Crystal	Space group	System	Method	Remark	Result
indium gallium zinc oxide	R3m, No. 160	zinc vacancies, ordered host, defect charge -2, carrier scattering of phonons omitted, direction-averaged	HSE06 (partly with r2SCAN force constants) + T-matrix and Boltzmann transport	the same calculation in r2SCAN missed its lab check on dopants that give free carriers; the defect's scattering is probably a little low; the real, disordered material conducts heat much less well; a lower structure may have been missed; this charge state may not be the stable one	κph (T = 300 K, n_def = 1 × 10¹⁷ cm⁻³) 25.4 W/mK; κph (T = 300 K, n_def = 1 × 10¹⁸ cm⁻³) 25.3 W/mK; lattice heat conductivity for 1 × 10¹⁹ defects per cubic centimeter at room temperature 24.3 W/mK; lattice heat conductivity for 1 × 10²⁰ defects per cubic centimetre at room temperature 19.0 W/mK; lattice part of the thermal conductivity at room temperature with 1 × 10²¹ defects per cm³ 9.72 W/mK
zinc-blende silicon carbide	-	C-site Co, +1 charge state, Co relaxes to an interstitial-like position next to the vacated site, phonon scattering by free carriers not included	r2SCAN + T-matrix and Boltzmann transport	this method missed its lab check on dopants that give free carriers; the defect's scattering is probably a little low; may not be converged in the phonon mesh; rough, as it's largely extrapolated to long waves	lattice part of the thermal conductivity at room temperature with 1 × 10²¹ defects per cm³ 54.9 W/mK